Calculated properties

| Crystal | Symmetry | Functional | Remark | Result |
|---|---|---|---|---|
| LaAgZnGa2 | I-4m2 | DFT (r2SCAN) | - | mean density of states in a window of roughly ±0.2 eV centred on EF 0.361 states/eV per atom; isotropically averaged Drude plasma energy 5.466 eV; basal-plane Drude plasma energy ħω_p 5.134 eV; c-axis unscreened plasma energy 6.076 eV; ⟨ρλ⟩ (orientational average) 13.99 10⁻¹⁶ Ω m²; ρ0λ within the basal plane 15.72 10⁻¹⁶ Ω m² |
| orthorhombic SiSn | Pnnm, no. 58 | hybrid DFT (HSE06) | doubtful: it includes the strain energy of another functional's geometry | formation enthalpy 0.12 eV/atom |